DFT results

At the B2GP-PLYP-D3(BJ)//ωB97X-D3(BJ) level, the gas-phase dissociative ionization e⁻ + Si(vinyl)F → SiF⁺ + C2H3 + 2 e⁻ (remark: not checked against measurements) shows a minimum energy thermochemically required for the reaction at 0 K of 10.98 eV.
At the ωB97M-V//ωB97X-D3(BJ) level, the gas-phase dissociative electron attachment e⁻ + GeCl3(dmp) → GeCl3⁻ + dmp (dmp: 3-dimethylaminopropyl) (remark: not checked against measurements) shows a minimum energy thermochemically required for the reaction at 0 K of -0.46 eV.
At the PBE0-D3(BJ)//ωB97X-D3(BJ) level, the gas-phase dissociative ionization e⁻ + Ni(EtCp) → Ni + EtCp⁺ + 2 e⁻ (remark: not checked against measurements; a ground state's spin is unsure) shows a minimum energy thermochemically required for the reaction at 0 K of 10.38 eV.
At the CCSD(T)//ωB97X-D3(BJ) level, the electron-induced cleavage of a free AsO2(OH) molecule into neutral AsO2, the OH⁺ fragment ion and 2 outgoing electrons (remark: not checked against measurements) shows a minimum energy thermochemically required for the reaction at 0 K of 16.20 eV.